Computed values

crystal & symmetry & method & result \\
\hline
Hf6InSb2 & P-62m, hexagonal & r²SCAN & states at the Fermi level per eV per atom of its element (Hf 5d) 0.41; states at the Fermi level per eV per atom of its element (In 5s) 0.008; states at the Fermi level per eV per atom of its element (In 5p) 0.036; states at the Fermi level per eV per atom of its element (Sb 5s) 0.002; states at the Fermi level per eV per atom of its element (Sb 5p) 0.040 \\
IrCu4Zn & Cmmm & r²SCAN & shear modulus 59.7 GPa; Young's modulus 161 GPa; Poisson ratio 0.35; density 11.6 g/cm³; hydrostatic bulk modulus 183 GPa; universal anisotropy index 2.0 \\